Relaxed structures from a DFT study of a free-standing (100) film of 3 cation layers cut from polar orthorhombic (Pca21) ZrO2; polar axis c, bare

They can include metastable forms, forms that only their symmetry keeps from distorting, and reference structures, such as a clean host or a free molecule. Many lattices were held, and may come from another functional. Learned potentials proposed many of the starting structures, and made any amorphous part.

A film (12 O and 6 Zr atoms), relaxed in r2SCAN+rVV10:
18
Lattice="5.0622 0 0 0 5.0847 0 0 0 21.5" pbc="T T F"
O 2.766 4.92 7.015
O 0.287 0.714 7.239
Zr 1.172 4.306 8.028
Zr 3.707 1.119 8.252
O 4.658 3.015 8.572
O 2.392 5.013 9.478
O 2.446 2.393 9.643
O 4.93 0.259 9.81
Zr 3.808 3.662 10.509
Zr 1.445 1.109 10.974
O 0.275 2.769 11.457
O 2.8 4.882 11.901
O 2.637 2.296 12.459
O 0.307 0.159 12.612
Zr 1.366 3.675 13.352
Zr 3.805 1.02 13.517
O 0.015 2.496 14.228
O 2.598 4.854 14.485

A film (12 O and 6 Zr atoms), relaxed in r2SCAN+rVV10:
18
Lattice="5.0622 0 0 0 5.0847 0 0 0 21.2" pbc="T T F"
O 5.043 0.051 7.003
O 2.512 2.593 7.003
Zr 3.777 1.324 7.938
Zr 1.246 3.866 7.938
O 2.516 0.048 8.86
O 5.046 2.592 8.861
O 5.051 0.046 9.649
O 2.519 2.588 9.649
Zr 1.258 1.311 10.601
Zr 3.79 3.853 10.599
O 2.535 0.05 11.549
O 0.003 2.594 11.55
O 0.012 0.058 12.339
O 2.541 2.599 12.34
Zr 3.814 1.335 13.261
Zr 1.283 3.877 13.261
O 2.548 0.061 14.196
O 0.016 2.604 14.197
